zinc-blende BAs, substitutional Sb on the B site, μ_tot(q = +1) = 1 μB, μ_tot(q = 0) = 0 μB by HSE06 hybrid DFT (remark: from an extrapolated curve; such barriers missed their lab check, and real ones can be far lower) => ΔEb for hole capture, q = 0 (classical, from potential energy curves along the configuration coordinate) 2.25 eV
monoclinic HfO₂, Zr–La defect pair (Zr_Hf–La_Hf), μ_tot(q = +1) = 2 μB, μ_tot(q = 0) = 1 μB by HSE06 hybrid DFT (remark: the host also self-traps holes; from an extrapolated curve; such barriers missed their lab check, and real ones can be far lower) => ΔEb for hole capture, q = 0 (classical, from potential energy curves along the configuration coordinate) 0.15 eV, ΔEb for h⁺ capture (Marcus), initial charge state 0 0.19 eV
monoclinic ZrO₂ in P2₁/c, No. 14, substitutional Ni on the Zr site, μ_tot(q = -1) = 1 μB, μ_tot(q = -2) = 2 μB by HISS (remark: such barriers missed their lab check, and real ones can be far lower) => classical electron capture barrier at charge -1 from the configuration coordinate diagram 1.68 eV, Marcus electron-capture barrier, q = -1 2.02 eV
β-Si₃N₄, O–O defect pair (Oᵢ–O_N), nitrogen site having 3 silicon neighbours, mean distance 1.74 Å, excess of spin-up over spin-down worth 1 μB at charge -2 and 0 μB at charge -3 by HISS (remark: one charge is never the lowest (negative U); one vibration describes it poorly; such barriers missed their lab check, and real ones can be far lower) => classical electron capture barrier at charge -2 from the configuration coordinate diagram 0.31 eV, Marcus electron-capture barrier, q = -2 0.05 eV, ΔEb for h⁺ capture (Marcus), initial charge state -3 1.32 eV
HfZrO₄ in Pc, No. 7, substitutional Zn on the Hf site, μ_tot(q = -1) = 1 μB, μ_tot(q = -2) = 0 μB by HSE06 hybrid DFT (remark: one charge is never the lowest (negative U); the carrier changes its orbital on the way; such barriers missed their lab check, and real ones can be far lower) => classical electron capture barrier at charge -1 from the configuration coordinate diagram 2.07 eV, Marcus electron-capture barrier, q = -1 2.36 eV
wurtzite GaN, Mn–Ca defect pair (Mn_Ga–Ca_Ga), μ_tot(q = 0) = 3 μB, μ_tot(q = -1) = 4 μB by HSE06 hybrid DFT (remark: such barriers missed their lab check, and real ones can be far lower) => classical electron capture barrier at charge 0 from the configuration coordinate diagram 0.42 eV, Marcus electron-capture barrier, q = 0 0.54 eV, ΔEb for h⁺ capture (Marcus), initial charge state -1 0.18 eV
HfSiO₄ in I4₁/amd, No. 141, Si antisite on the Hf site, μ_tot(q = -1) = 1 μB, μ_tot(q = -2) = 0 μB by r2SCAN meta-GGA (remark: from an extrapolated curve; such barriers missed their lab check, and real ones can be far lower) => ΔEb for hole capture, q = -2 (classical, from potential energy curves along the configuration coordinate) 2.28 eV
zinc-blende CdTe in F-43m, vacancy of Te, net spin 1 μB at charge +1 and 0 μB at charge 0 by HISS (remark: one charge is never the lowest (negative U); one vibration describes it poorly; such barriers missed their lab check, and real ones can be far lower) => classical electron capture barrier at charge +1 from the configuration coordinate diagram 0.05 eV, Marcus electron-capture barrier, q = +1 0.00 eV, ΔEb for h⁺ capture (Marcus), initial charge state 0 0.00 eV
Si-I, Li–Pt defect pair (Liᵢ–Pt_Si), μ_tot(q = +1) = 0 μB, μ_tot(q = 0) = 1 μB by HSE06 hybrid DFT (remark: the spin is unsure; from an extrapolated curve; such barriers missed their lab check, and real ones can be far lower) => classical electron capture barrier at charge +1 from the configuration coordinate diagram 0.81 eV
cassiterite (SnO₂), vacancy on the O sublattice, μ_tot(q = +2) = 0 μB, μ_tot(q = +1) = 1 μB by DD-r2SCAN (remark: such barriers missed their lab check, and real ones can be far lower) => ΔEb for hole capture, q = +1 (classical, from potential energy curves along the configuration coordinate) 0.96 eV
Si₂N₂O in Cmc2₁, No. 36, substitutional B on the Si site, μ_tot(q = +1) = 2 μB, μ_tot(q = 0) = 1 μB by r2SCAN meta-GGA (remark: one charge would lose its carrier to a band; such barriers missed their lab check, and real ones can be far lower) => ΔEb for hole capture, q = 0 (classical, from potential energy curves along the configuration coordinate) 0.23 eV
2H-AlN, substitutional P on the Al site, μ_tot(q = +2) = 0 μB, μ_tot(q = +1) = 1 μB by DD-r2SCAN (remark: one charge is never the lowest (negative U); from an extrapolated curve; such barriers missed their lab check, and real ones can be far lower) => classical electron capture barrier at charge +2 from the configuration coordinate diagram 0.00 eV, Marcus electron-capture barrier, q = +2 0.02 eV, ΔEb for h⁺ capture (Marcus), initial charge state +1 1.70 eV
InGaZnO₄ in P2/m, No. 10, N–Li defect pair (N_O–Li_Zn), ordered-cation cell, O site, neighbours 2 Ga + 2 Zn, d_avg = 1.99 Å, M = 1 μB (q = +3), M = 2 μB (q = +2), metastable at q = +2 by r2SCAN meta-GGA (remark: one charge is never the lowest (negative U); from an extrapolated curve; such barriers missed their lab check, and real ones can be far lower) => classical electron capture barrier at charge +3 from the configuration coordinate diagram 0.11 eV, Marcus electron-capture barrier, q = +3 0.13 eV, ΔEb for hole capture, q = +2 (classical, from potential energy curves along the configuration coordinate) 0.00 eV, ΔEb for h⁺ capture (Marcus), initial charge state +2 0.02 eV
low quartz (SiO₂), H–C defect pair (Hᵢ–C_Si), spin magnetic moments of 0 and 1 μB in charge states +1 and 0, respectively, metastable in charge state +1 by DD-r2SCAN (remark: it has rearranged away from the named sites; one charge is never the lowest (negative U); one vibration describes it poorly; such barriers missed their lab check, and real ones can be far lower) => ΔEb for hole capture, q = 0 (classical, from potential energy curves along the configuration coordinate) 2.47 eV, ΔEb for h⁺ capture (Marcus), initial charge state 0 1.47 eV
BN in F-43m, No. 216, substitutional Mg on the B site, μ_tot(q = 0) = 1 μB, μ_tot(q = -1) = 0 μB by DD-r2SCAN (remark: from an extrapolated curve; such barriers missed their lab check, and real ones can be far lower) => ΔEb for hole capture, q = -1 (classical, from potential energy curves along the configuration coordinate) 0.20 eV, ΔEb for h⁺ capture (Marcus), initial charge state -1 0.10 eV
zinc-blende InP in F-43m, Rh on In's site, net spin 2 μB at charge 0 and 3 μB at charge -1 by r2SCAN meta-GGA (remark: the spin is unsure; from an extrapolated curve; such barriers missed their lab check, and real ones can be far lower) => ΔEb for hole capture, q = -1 (classical, from potential energy curves along the configuration coordinate) 0.57 eV
hexagonal La₂O₃ in P-3m1, No. 164, substitutional C on the O site, spin magnetic moments of 0 and 1 μB in charge states +6 and +5, respectively, metastable in charge state +6 by HSE06 hybrid DFT (remark: one charge is never the lowest (negative U); an unsure charge correction; the host also self-traps holes; such barriers missed their lab check, and real ones can be far lower) => ΔEb for hole capture, q = +5 (classical, from potential energy curves along the configuration coordinate) 0.06 eV, ΔEb for h⁺ capture (Marcus), initial charge state +5 0.15 eV
cubic In₂O₃, O–H defect pair (Oᵢ–Hᵢ), spin magnetic moments of 1 and 0 μB in charge states +2 and +1, respectively, metastable in charge state +2 by HISS (remark: the pair isn't bound at some charges; such barriers missed their lab check, and real ones can be far lower) => classical electron capture barrier at charge +2 from the configuration coordinate diagram 0.27 eV
zinc-blende GaP in F-43m, Rh on Ga's site, net spin 3 μB at charge -1 and 2 μB at charge -2 by HISS (remark: from an extrapolated curve; such barriers missed their lab check, and real ones can be far lower) => classical electron capture barrier at charge -1 from the configuration coordinate diagram 0.11 eV
β-Ga₂O₃ in C2/m, No. 12, vacancy–Zr defect pair (V_O–Zr_Ga), on the 6-fold O-coordinated Ga site (mean Ga–O 2.00 Å) and the 4-fold Ga-coordinated O site (mean O–Ga 2.01 Å), magnetic moment 1 μB in the +2 charge state and 0 μB in the +1 state, metastable configuration for charges +2 and +1 by HISS (remark: one charge is never the lowest (negative U); the pair isn't bound at some charges; the host also self-traps holes; such barriers missed their lab check, and real ones can be far lower) => ΔEb for hole capture, q = +1 (classical, from potential energy curves along the configuration coordinate) 0.64 eV, ΔEb for h⁺ capture (Marcus), initial charge state +1 0.52 eV
zinc-blende GaAs, H–Ga defect pair (Hᵢ–Ga_As), μ_tot(q = 0) = 1 μB, μ_tot(q = -1) = 0 μB by DD-r2SCAN (remark: from an extrapolated curve; such barriers missed their lab check, and real ones can be far lower) => ΔEb for hole capture, q = -1 (classical, from potential energy curves along the configuration coordinate) 0.22 eV
tetragonal SrTiO₃, vacancy on the Ti sublattice, spin magnetic moments of 1 and 0 μB in charge states -1 and -2, respectively, metastable in charge state -1 by r2SCAN meta-GGA (remark: one charge is never the lowest (negative U); one charge would lose its carrier to a band; depends on the cell's size; may include a distortion of the host itself; such barriers missed their lab check, and real ones can be far lower) => classical electron capture barrier at charge -1 from the configuration coordinate diagram 0.16 eV
4H-SiC, Sc–O defect pair (Sc_Si–O_C), hk configuration, C(h) and Si(k) sites, total magnetic moment 0 μ_B for q = +1 and 1 μ_B for q = 0 by HISS (remark: the carrier changes its orbital on the way; from an extrapolated curve; such barriers missed their lab check, and real ones can be far lower) => classical electron capture barrier at charge +1 from the configuration coordinate diagram 0.03 eV, Marcus electron-capture barrier, q = +1 0.02 eV, ΔEb for h⁺ capture (Marcus), initial charge state 0 0.50 eV
alpha-Al₂O₃, substitutional Si on the Al site, spin magnetic moments of 1 and 0 μB in charge states 0 and -1, respectively, metastable in charge state 0 by r2SCAN meta-GGA (remark: it has rearranged away from the named sites; one charge is never the lowest (negative U); such barriers missed their lab check, and real ones can be far lower) => classical electron capture barrier at charge 0 from the configuration coordinate diagram 0.00 eV, Marcus electron-capture barrier, q = 0 0.00 eV, ΔEb for hole capture, q = -1 (classical, from potential energy curves along the configuration coordinate) 1.80 eV, ΔEb for h⁺ capture (Marcus), initial charge state -1 1.23 eV